Calculated properties

| Formula | Symmetry | Functional | Result |
|---|---|---|---|
| trigonal lanthanum fluoride | - | DFT-r2SCAN | specific heat at constant volume at 298 K 0.452 kJ/(kg K) |
| YSiTe<sub>3</sub> | P-31m, #162 | HSE06 + SOC | undoped Seebeck coefficient α at 600 K (scattering rate ∝ DOS) -158 μV/K; undoped Seebeck coefficient α at 900 K (scattering rate ∝ DOS) -160 μV/K |